## α-BaCu2S2
PBE results
formation energy: -0.96 eV per atom

## Cs3Mn5O12 [Pm]
r2SCAN+U results
calculated Eg: 0.62 eV

## K2PtAs2 [Cmmm]
PBE results
D_calc: 4.88 g cm⁻³
energy relative to the most stable decomposition products: 56 meV atom⁻¹
cohesive energy: 3.10 eV per atom
D(EF): 0.73 per eV per atom

## Ba2GaUO6 [Fm-3m]
r2SCAN+U results
average volume per atom: 14.4 A^3/atom

## rhombohedral FeF3 [R-3c], element: Fe
PBEsol+U+V results
average linear-response Hubbard U: 5.93 eV
linear-response inter-site V averaged over the ligands: 1.35 eV
d-state share of the valence band edge calculated with PBEsol+U+V: 15 %

## Li2LaBO4 [I-42m]
r²SCAN results
D_calc: 4.77 g cm⁻³
energy relative to the most stable decomposition products: 89 meV atom⁻¹
cohesive energy: 5.87 eV per atom

## Co3F14 [P-3]
r²SCAN results
total magnetic moment per atom: 0.41 μB/atom

## KVAs [P4/nmm]
r²SCAN results
D_calc: 3.65 g cm⁻³
cohesive energy: 3.32 eV per atom
D(EF): 0.28 per eV per atom